DFT results

According to SevenNet-l3i5 (machine-learned potential), Ti2TaNb2N5 (C2/m, No. 12) (+2% equibiaxial strain in (010)) has an average volume per atom of 10.6 A^3/atom.

At the LDA level, SnAs (Fm-3m) (on the lattice of SnSb) shows a mean density of states in a window of roughly ±0.2 eV centred on E_F of 0.436 states/eV per atom, a ⟨v_F⟩ of 12.01 10⁵ m/s, a Hill-averaged shear modulus G_H of 25.27 GPa, an E_VRH of 58.19 GPa, a C11 of 64.99 GPa and a C12 of 9.22 GPa.